DFT results

r²SCAN gives SiO₂ [P3₁21] (low-quartz structure, uniaxial strain ⊥ (112̄0), laterally clamped) a volume strain εV in tension at ε = 30% of 30.0 %, a volume strain εV in tension at ε = 30.8% of 30.8 %, a volume strain εV in tension at ε = 31.5% of 31.5 %, a volume strain εV in tension at ε = 32.2% of 32.3 %, a volume strain εV in tension at ε = 33% of 33.0 % and a volume strain εV in tension at ε = 33.8% of 33.8 %. r²SCAN predicts that an ordered alloy with Y substituting for 1 of 6 Al atoms in AlN [P6₃mc] (wurtzite-type, uncharged Al₅YN₆ cell in space group P31m, under pure shear stress along [1̄21̄0] on (101̄0), remaining stresses relaxed) has a change in volume when sheared to 1.4% strain of 0.0 %, a change in volume when sheared to 3.5% strain of 0.0 %, a change in volume when sheared to 7% strain of -0.1 %, a change in volume when sheared to 10.5% strain of -0.3 %, a change in volume when sheared to 14% strain of -0.6 % and a change in volume when sheared to 17.5% strain of -0.9 %. r²SCAN gives an ordered alloy with C substituting for 1 of 32 Si atoms in Si [Fd3̄m] (neutral Si₃₁C supercell, space group I4̄3m, uniaxial tension along [111], all other stress components relaxed) a volume strain εV in tension at ε = 12.8% of 9.8 %. r²SCAN gives Al [Fm-3m] (in compression along [111], other stresses relaxed) a ΔV/V0 at a compressive strain of 12% of -1.7 %. r²SCAN predicts that TiN [Fm3̄m] (tensile loading in the [211] direction, uniaxial stress state) has a volume strain εV in tension at ε = 1% of 0.5 %, a volume strain εV in tension at ε = 2.5% of 1.4 %, a volume strain εV in tension at ε = 5% of 2.8 %, a volume strain εV in tension at ε = 7.5% of 4.2 %, a volume strain εV in tension at ε = 10% of 5.7 % and a volume strain εV in tension at ε = 12.5% of 7.2 %. r²SCAN gives ZnO [P6₃mc] (wurtzite, (112̄2)[1̄1̄23] shear, all other stress components relaxed) a change in volume when sheared to 21% strain of -2.6 %, a change in volume when sheared to 24.5% strain of -3.7 %, a change in volume when sheared to 26.2% strain of -4.2 % and a change in volume when sheared to 28% strain of -4.9 %. r²SCAN gives NiAl [Pm3̄m] ([100] tensile test at a constant confining pressure of 8 GPa, other stresses relaxed, stress and strain measured from the hydrostatically compressed state) a volume strain εV in tension at ε = 30% of 5.8 %, a volume strain εV in tension at ε = 32.5% of 6.9 %, a volume strain εV in tension at ε = 35% of 8.2 % and a volume strain εV in tension at ε = 37.5% of 9.6 %. r²SCAN predicts that Ga₂O₃ [C2/m] (isostructural with β-Ga2O3, b < c < a setting, β = 104°, uniaxial deformation normal to (100) without Poisson relaxation) (remark: past the first instability in r2SCAN) has a volume strain εV in tension at ε = 9% of 9.0 %, a volume strain εV in tension at ε = 9.8% of 9.7 %, a volume strain εV in tension at ε = 10.5% of 10.5 % and a volume strain εV in tension at ε = 12% of 12.0 %. r²SCAN predicts that GaN [P6₃mc] (wurtzite, (101̄0)[1̄21̄0] shear, all other stress components relaxed) has a change in volume when sheared to 1.4% strain of 0.0 %, a change in volume when sheared to 3.5% strain of 0.0 %, a change in volume when sheared to 7% strain of -0.1 %, a change in volume when sheared to 10.5% strain of -0.3 %, a change in volume when sheared to 14% strain of -0.5 % and a change in volume when sheared to 17.5% strain of -0.8 %. r²SCAN gives TiSi₂ [Fddd] (C54-type structure, setting with b < a < c, [001] tensile loading, remaining stresses relaxed to zero) a volume strain εV in tension at ε = 1% of 0.7 %, a volume strain εV in tension at ε = 2.5% of 1.8 %, a volume strain εV in tension at ε = 5% of 3.5 % and a volume strain εV in tension at ε = 7.5% of 5.4 %. r²SCAN gives Si₃N₄ [P6₃/m] (β-Si₃N₄-type phase, tensile loading in the [101̄0] direction, all other stresses zero) a volume strain εV in tension at ε = 1% of 0.5 %, a volume strain εV in tension at ε = 2.5% of 1.2 %, a volume strain εV in tension at ε = 5% of 2.4 %, a volume strain εV in tension at ε = 7.5% of 3.7 %, a volume strain εV in tension at ε = 10% of 5.0 % and a volume strain εV in tension at ε = 12.5% of 6.4 %. r²SCAN predicts that GaAs [F4̄3m] (under uniaxial compression along [110], all other stress components relaxed) has a ΔV/V0 at a compressive strain of 12% of -7.5 % and a ΔV/V0 at a compressive strain of 14% of -8.7 %.